Al$_{3}$O$_{3}$N with an amorphous structure, reaction Al-O + HCl → Al-Cl + H-O of one molecule with one Al-O bond, at one 1.81 Å bond picked for a low transition state, with the attacked Al bonded to 4 O and 1 N, and the leaving O to 3 Al at angles of 102° and 130° to the bond, in the product by r2SCAN+rVV10 (remark: a learned potential made the glass; other bonds change too; the molecule falls apart with no barrier; the attacked bond doesn't fully break) -> distance from the attacked Al to the leaving O 2.00 Å, distance from the attacked Al to the molecule's Cl 2.65 Å, distance from the molecule's Cl to the transferred H 2.35 Å, distance from the leaving O to the transferred H 0.98 Å
LaAlO$_{3}$ with an amorphous structure, reaction Al-O + H2S → Al-SH + H-O of one molecule with one Al-O bond, final (product) state at a representative Al–O bond (1.78 Å), attacked Al environment 4 O, leaving O environment 2 Al + 2 La at 95°, 100° and 135° to the bond by r2SCAN+rVV10 (remark: a learned potential made the glass; other bonds change too; the molecule falls apart with no barrier) -> distance from the attacked Al to the leaving O 3.55 Å, distance from the attacked Al to the molecule's S 2.43 Å, distance from the molecule's S to the transferred H 2.35 Å, distance from the leaving O to the transferred H 0.97 Å
Al$_{2}$SiO$_{5}$ with an amorphous structure, reaction Al-O + HCl → Al-Cl + H-O of one molecule with one Al-O bond, initial state, molecule next to a typical 1.81 Å bond, attacked Al [4 O], leaving O [1 Si, 2 Al, 112° and 122° to the bond] by r2SCAN+rVV10 (remark: a learned potential made the glass; other bonds change too) -> distance from the attacked Al to the leaving O 1.81 Å, distance from the attacked Al to the molecule's Cl 4.59 Å, distance from the molecule's Cl to the transferred H 1.33 Å, distance from the leaving O to the transferred H 5.40 Å